With harmonic transition-state theory on RPBE//rev-vdW-DF2, we obtain for the reaction Ru(tmm)(CO)3* + O* → Ru(CH2C(CH)CH2)(CO)3* + OH* on Ru(10-15) precovered with 8.9 O per nm² (1.69 nm² cell, tmm: trimethylenemethane) (remark: the layer rearranges into a higher form than its reference, and a lower one may exist; an adsorbed state may be short-lived; the layer rearranges into a lower form than its reference; the layer has a lower arrangement that the search missed; the barrier may be far too high, as the path may not begin at the reactant's lowest pose; the search may have missed a lower arrangement of the layer; may be too fast, as any rise to the separated fragments isn't counted) a log10 of the forward rate coefficient in s⁻¹ per surface site at 200 °C, for unit coverages of the reactants of -1.9, a log10 of the forward rate coefficient in s⁻¹ per surface site at 300 °C, for unit coverages of the reactants of 0.8 and a log10 of the forward rate coefficient in s⁻¹ per surface site at 400 °C, for unit coverages of the reactants of 2.7.
With r2SCAN-D4//ωB97X-D3(BJ), we obtain for the gas-phase dissociative ionization e⁻ + Ni(OH)(dmamp) → Ni(dmamp)⁺ + OH + 2 e⁻ (dmamp: 1-dimethylamino-2-methyl-2-propoxo) (remark: not checked against measurements) a minimum energy thermochemically required for the reaction at 0 K of 10.43 eV.
With r2SCAN, we obtain for an O atom (bonded to 3 Ga; 2.83 Å from the defect) at an O vacancy (charge +2; the missing O was bonded to 1 In, 1 Ga and 1 Zn; nearest metals Ga at 2.0 Å, Zn at 2.3 Å, In at 2.8 Å, Ga at 3.1 Å and Zn at 3.1 Å) in amorphous phase of In-Ga-Zn-O with 1:4:1 cation stoichiometry (remark: such values missed their lab check; a learned potential made the glass; includes a lasting rearrangement of the glass) a ¹⁷O NMR quadrupolar coupling parameter C_Q of 5.47 MHz and an EFG tensor asymmetry of 0.03.
Calculations on the fcc Ir Σ3(112)[11̄0] symmetric tilt GB with W solute (replacing Ir, 5.52 solute atoms per nm²) with PBEsol + Landauer transport (remark: the same calculation in r2SCAN missed its lab check on pure metals' clean boundaries; the solute hardly binds there; the solute's site lies off the boundary plane; may not be converged) yield an added area-specific resistance vs. the undoped boundary of 0.214 fΩ m², an AR of 0.776 fΩ m², a mean reflection coefficient for electrons of 61.0 % and a Landauer–Büttiker conductance per unit area of 0.7853 ×10¹⁵ S/m².
Calculations on an O vacancy with 2 N in place of 2 O beside it near the interface of amorphous HfO2 on amorphous In2O3 (0.0 Å into the amorphous HfO2 from interface 1) with TASK (remark: one site in one model; a metastable level in HSE06; involves a charge at which two N have bonded as N2 or its anion; includes a wider rearrangement of the stack; an unsure charge correction; its depth differs with its charge; the same calculation in HSE06 missed its lab check) yield a thermodynamic transition level ε(+5/+4) relative to the valence band maximum of amorphous In₂O₃ of 1.62 eV.
With r2SCAN+rVV10//rev-vdW-DF2, we obtain for bond cleavage in BH₃* to yield BH₂* and H* on Mo(110) with an acetylacetonate adlayer of 2.3 ligands nm⁻² (1.75 nm² cell, acac: acetylacetonate) (remark: the same calculation in rev-vdW-DF2 missed its lab check on clean surfaces' barriers; the layer rearranges into a higher form than its reference, and a lower one may exist; the layer has a lower arrangement that the search missed; the barrier may be too high, as the path starts above the reactants' lowest state) a reverse activation barrier from the separately adsorbed products of 0.57 eV.
Calculations on interstitially incorporated K in amorphous W₂C (optimized from starting points in the largest free-volume pockets, avg. over sites) with r2SCAN (remark: this method missed its lab check; a learned potential made the glass; an estimate, as the glass settled further at some sites; other atoms move most in some hops; single hops understate the barrier to diffusion) yield a solution energy at the transition state of the lowest-barrier hop (bulk K reference) of 8.80 eV.
Calculations on the reaction Ta(NMe2)5 → Ta(NMe2)4* + NMe2* (dissociative adsorption) on bare α-Al2O3(0001) (periodic cell with a 1.37 nm² cross section) with r2SCAN+rVV10 yield an equilibrium length of the product's newly created Ta-O bond of 1.99 Å and an equilibrium length of the product's newly created N-Al bond of 1.83 Å.